Calculations on Y3ScAl8 in P3m1, No. 156 with r2SCAN yield an intraband plasma frequency of 3.82 eV, a square root of the mean-square Fermi velocity of 4.43 ×10⁵ m/s, a ρ·λ of 16.4 ×10⁻¹⁶ Ω m², a ħω_p,min of 3.71 eV, a Drude plasma energy (maximum over directions) of 4.04 eV and a ρλ product along the best axis of 16.0 ×10⁻¹⁶ Ω m².

Calculations on AgZn2Ga in R3m, No. 160 with r2SCAN yield an intraband plasma frequency of 8.60 eV, a square root of the mean-square Fermi velocity of 12.8 ×10⁵ m/s, a ρ·λ of 8.91 ×10⁻¹⁶ Ω m², a ħω_p,min of 8.08 eV, a Drude plasma energy (maximum over directions) of 8.85 eV and a ρλ product along the best axis of 8.35 ×10⁻¹⁶ Ω m².

With r2SCAN, we obtain for Au3Ge4 in C2/m, No. 12 an intraband plasma frequency of 5.44 eV, a square root of the mean-square Fermi velocity of 8.34 ×10⁵ m/s, a ρ·λ of 14.7 ×10⁻¹⁶ Ω m², a ħω_p,min of 5.00 eV, a Drude plasma energy (maximum over directions) of 5.82 eV and a ρλ product along the best axis of 13.6 ×10⁻¹⁶ Ω m².

With r2SCAN+rVV10, we obtain for HgIn2Bi in Fm-3m, No. 225 an intraband plasma frequency of 6.84 eV, a square root of the mean-square Fermi velocity of 12.8 ×10⁵ m/s and a ρ·λ of 14.0 ×10⁻¹⁶ Ω m².

Calculations on NbZn in P4/mmm, No. 123 with r2SCAN yield an intraband plasma frequency of 5.80 eV, a square root of the mean-square Fermi velocity of 6.81 ×10⁵ m/s, a ρ·λ of 10.3 ×10⁻¹⁶ Ω m², a ħω_p,min of 3.44 eV, a Drude plasma energy (maximum over directions) of 6.67 eV and a ρλ product along the best axis of 8.02 ×10⁻¹⁶ Ω m².

With r2SCAN, we obtain for Zr3NiAu2Al3 in P-62m, No. 189 an intraband plasma frequency of 2.28 eV, a square root of the mean-square Fermi velocity of 3.23 ×10⁵ m/s, a ρ·λ of 31.7 ×10⁻¹⁶ Ω m², a ħω_p,min of 1.57 eV, a Drude plasma energy (maximum over directions) of 3.27 eV and a ρλ product along the best axis of 16.2 ×10⁻¹⁶ Ω m².

Calculations on Hf3InC2 MAX phase with r2SCAN yield an intraband plasma frequency of 3.62 eV, a square root of the mean-square Fermi velocity of 5.89 ×10⁵ m/s, a ρ·λ of 23.4 ×10⁻¹⁶ Ω m², a ħω_p,min of 1.48 eV, a Drude plasma energy (maximum over directions) of 4.31 eV and a ρλ product along the best axis of 16.8 ×10⁻¹⁶ Ω m².

With r2SCAN, we obtain for CaCu3Zn2 in Cmcm, No. 63 an intraband plasma frequency of 4.99 eV, a square root of the mean-square Fermi velocity of 6.25 ×10⁵ m/s, a ρ·λ of 13.4 ×10⁻¹⁶ Ω m², a ħω_p,min of 3.73 eV, a Drude plasma energy (maximum over directions) of 5.55 eV and a ρλ product along the best axis of 11.0 ×10⁻¹⁶ Ω m².

Calculations on Pd6Cu5As in Immm, No. 71 with r2SCAN yield an intraband plasma frequency of 4.59 eV, a square root of the mean-square Fermi velocity of 6.22 ×10⁵ m/s, a ρ·λ of 15.0 ×10⁻¹⁶ Ω m², a ħω_p,min of 4.11 eV, a Drude plasma energy (maximum over directions) of 5.21 eV and a ρλ product along the best axis of 11.8 ×10⁻¹⁶ Ω m².

Calculations on Sr2Pd5Sn4 in Fmmm with r2SCAN yield an intraband plasma frequency of 3.39 eV, a square root of the mean-square Fermi velocity of 4.14 ×10⁵ m/s, a ρ·λ of 19.4 ×10⁻¹⁶ Ω m², a ħω_p,min of 2.88 eV, a Drude plasma energy (maximum over directions) of 3.96 eV and a ρλ product along the best axis of 15.5 ×10⁻¹⁶ Ω m².

Calculations on Cu2Ga3Al in P-4m2, No. 115 with r2SCAN yield an intraband plasma frequency of 8.21 eV, a square root of the mean-square Fermi velocity of 11.9 ×10⁵ m/s, a ρ·λ of 9.13 ×10⁻¹⁶ Ω m², a ħω_p,min of 7.86 eV, a Drude plasma energy (maximum over directions) of 8.39 eV and a ρλ product along the best axis of 8.75 ×10⁻¹⁶ Ω m².

With r2SCAN, we obtain for Ba2Sr3Zn2 in Cmmm, No. 65 an intraband plasma frequency of 2.89 eV, a square root of the mean-square Fermi velocity of 3.64 ×10⁵ m/s, a ρ·λ of 23.1 ×10⁻¹⁶ Ω m², a ħω_p,min of 2.07 eV, a Drude plasma energy (maximum over directions) of 3.30 eV and a ρλ product along the best axis of 18.8 ×10⁻¹⁶ Ω m².

With r2SCAN, we obtain for MnIrPdAl in I-4m2, No. 119 an intraband plasma frequency of 3.19 eV, a square root of the mean-square Fermi velocity of 6.37 ×10⁵ m/s, a ρ·λ of 31.5 ×10⁻¹⁶ Ω m², a ħω_p,min of 2.89 eV, a Drude plasma energy (maximum over directions) of 3.72 eV and a ρλ product along the best axis of 23.3 ×10⁻¹⁶ Ω m².

Calculations on Zr2GaC MAX phase with r2SCAN yield an intraband plasma frequency of 3.92 eV, a square root of the mean-square Fermi velocity of 5.74 ×10⁵ m/s, a ρ·λ of 19.1 ×10⁻¹⁶ Ω m², a ħω_p,min of 1.85 eV, a Drude plasma energy (maximum over directions) of 4.62 eV and a ρλ product along the best axis of 14.1 ×10⁻¹⁶ Ω m².

Calculations on BaCa2Ge2 in P21/m with r2SCAN yield an intraband plasma frequency of 1.39 eV, a square root of the mean-square Fermi velocity of 2.95 ×10⁵ m/s, a ρ·λ of 93.7 ×10⁻¹⁶ Ω m², a ħω_p,min of 0.47 eV, a Drude plasma energy (maximum over directions) of 2.16 eV and a ρλ product along the best axis of 47.1 ×10⁻¹⁶ Ω m².

With r2SCAN, we obtain for Cu4AgBi in F-43m, No. 216 an intraband plasma frequency of 4.66 eV, a square root of the mean-square Fermi velocity of 8.66 ×10⁵ m/s and a ρ·λ of 20.4 ×10⁻¹⁶ Ω m².

Calculations on Mg4Ni2Sn5 in P2/m with r2SCAN yield an intraband plasma frequency of 5.69 eV, a square root of the mean-square Fermi velocity of 8.57 ×10⁵ m/s, a ρ·λ of 14.1 ×10⁻¹⁶ Ω m², a ħω_p,min of 4.17 eV, a Drude plasma energy (maximum over directions) of 7.63 eV and a ρλ product along the best axis of 9.08 ×10⁻¹⁶ Ω m².

Calculations on YRuRh2B in P4/mmm, No. 123 with r2SCAN yield an intraband plasma frequency of 4.24 eV, a square root of the mean-square Fermi velocity of 4.37 ×10⁵ m/s, a ρ·λ of 12.7 ×10⁻¹⁶ Ω m², a ħω_p,min of 3.91 eV, a Drude plasma energy (maximum over directions) of 4.84 eV and a ρλ product along the best axis of 10.0 ×10⁻¹⁶ Ω m².

With r2SCAN, we obtain for h-ZrRuAs an intraband plasma frequency of 2.75 eV, a square root of the mean-square Fermi velocity of 2.31 ×10⁵ m/s, a ρ·λ of 16.6 ×10⁻¹⁶ Ω m², a ħω_p,min of 1.77 eV, a Drude plasma energy (maximum over directions) of 4.05 eV and a ρλ product along the best axis of 7.91 ×10⁻¹⁶ Ω m².

Calculations on C14 Laves phase ScRe2 with r2SCAN yield an intraband plasma frequency of 4.08 eV, a square root of the mean-square Fermi velocity of 4.07 ×10⁵ m/s, a ρ·λ of 13.1 ×10⁻¹⁶ Ω m², a ħω_p,min of 3.98 eV, a Drude plasma energy (maximum over directions) of 4.28 eV and a ρλ product along the best axis of 11.7 ×10⁻¹⁶ Ω m².

Calculations on La4YAg5 in P4/mmm with r2SCAN yield an intraband plasma frequency of 4.46 eV, a square root of the mean-square Fermi velocity of 5.35 ×10⁵ m/s, a ρ·λ of 13.8 ×10⁻¹⁶ Ω m², a ħω_p,min of 3.71 eV, a Drude plasma energy (maximum over directions) of 4.79 eV and a ρλ product along the best axis of 12.1 ×10⁻¹⁶ Ω m².

Calculations on Ca2P in Fm-3m, No. 225 with r2SCAN+rVV10 yield an intraband plasma frequency of 3.43 eV, a square root of the mean-square Fermi velocity of 5.64 ×10⁵ m/s and a ρ·λ of 23.6 ×10⁻¹⁶ Ω m².

With r2SCAN, we obtain for ErSi2 in Cmcm an intraband plasma frequency of 5.15 eV, a square root of the mean-square Fermi velocity of 6.95 ×10⁵ m/s, a ρ·λ of 14.1 ×10⁻¹⁶ Ω m², a ħω_p,min of 2.74 eV, a Drude plasma energy (maximum over directions) of 6.15 eV and a ρλ product along the best axis of 10.6 ×10⁻¹⁶ Ω m².

Calculations on Mg2Ir5GeB2 in P4/mbm with r2SCAN yield an intraband plasma frequency of 3.84 eV, a square root of the mean-square Fermi velocity of 7.79 ×10⁵ m/s, a ρ·λ of 27.4 ×10⁻¹⁶ Ω m², a ħω_p,min of 3.12 eV, a Drude plasma energy (maximum over directions) of 4.98 eV and a ρλ product along the best axis of 16.9 ×10⁻¹⁶ Ω m².

With r2SCAN, we obtain for MnPt5Bi in P4/mmm, No. 123 an intraband plasma frequency of 4.59 eV, a square root of the mean-square Fermi velocity of 5.52 ×10⁵ m/s, a ρ·λ of 14.7 ×10⁻¹⁶ Ω m², a ħω_p,min of 4.53 eV, a Drude plasma energy (maximum over directions) of 4.70 eV and a ρλ product along the best axis of 14.4 ×10⁻¹⁶ Ω m².

Calculations on Sc2ZrRh3Si3 in Amm2, No. 38 with r2SCAN yield an intraband plasma frequency of 3.83 eV, a square root of the mean-square Fermi velocity of 4.23 ×10⁵ m/s, a ρ·λ of 15.8 ×10⁻¹⁶ Ω m², a ħω_p,min of 1.75 eV, a Drude plasma energy (maximum over directions) of 6.07 eV and a ρλ product along the best axis of 6.83 ×10⁻¹⁶ Ω m².

With r2SCAN, we obtain for NbMn2 Laves phase an intraband plasma frequency of 1.96 eV, a square root of the mean-square Fermi velocity of 1.69 ×10⁵ m/s, a ρ·λ of 23.9 ×10⁻¹⁶ Ω m², a ħω_p,min of 1.86 eV, a Drude plasma energy (maximum over directions) of 2.15 eV and a ρλ product along the best axis of 20.0 ×10⁻¹⁶ Ω m².

With r2SCAN+rVV10, we obtain for BaPdBi3 in Pmn21, No. 31 an intraband plasma frequency of 3.53 eV, a square root of the mean-square Fermi velocity of 5.22 ×10⁵ m/s, a ρ·λ of 23.6 ×10⁻¹⁶ Ω m², a ħω_p,min of 3.33 eV, a Drude plasma energy (maximum over directions) of 3.80 eV and a ρλ product along the best axis of 22.0 ×10⁻¹⁶ Ω m².

Calculations on CaPt4Bi12 in Im-3 with r2SCAN+rVV10 yield an intraband plasma frequency of 3.52 eV, a square root of the mean-square Fermi velocity of 5.38 ×10⁵ m/s and a ρ·λ of 23.6 ×10⁻¹⁶ Ω m².

With r2SCAN, we obtain for HfTiMn in Amm2, No. 38 an intraband plasma frequency of 1.38 eV, a square root of the mean-square Fermi velocity of 1.11 ×10⁵ m/s, a ρ·λ of 32.2 ×10⁻¹⁶ Ω m², a ħω_p,min of 1.34 eV, a Drude plasma energy (maximum over directions) of 1.41 eV and a ρλ product along the best axis of 30.6 ×10⁻¹⁶ Ω m².

Calculations on Sc5HfP6 in C2/m with r2SCAN yield an intraband plasma frequency of 3.70 eV, a square root of the mean-square Fermi velocity of 7.61 ×10⁵ m/s, a ρ·λ of 27.7 ×10⁻¹⁶ Ω m², a ħω_p,min of 3.62 eV, a Drude plasma energy (maximum over directions) of 3.79 eV and a ρλ product along the best axis of 26.2 ×10⁻¹⁶ Ω m².

Calculations on Y3Ru2Ga in P4/mmm with r2SCAN yield an intraband plasma frequency of 5.14 eV, a square root of the mean-square Fermi velocity of 6.33 ×10⁵ m/s, a ρ·λ of 12.5 ×10⁻¹⁶ Ω m², a ħω_p,min of 4.28 eV, a Drude plasma energy (maximum over directions) of 5.51 eV and a ρλ product along the best axis of 10.8 ×10⁻¹⁶ Ω m².